Calculated properties

reaction AlH2(Cp)* → AlH2* + (Cp)* on Al/Ni-terminated NiAl(110) by RPBE//rev-vdW-DF2 (remark: no saddle was found on the path) -> ΔE_max of the proposed path vs. adsorbed reactant 1.12 eV, highest energy on the proposed pathway, relative to the vapor-phase reactant -0.17 eV